Calculated properties

- cubic Mn3GeB (space group Pm-3m), (3 1 0)-oriented surface: r2SCAN work function φ 4.2 eV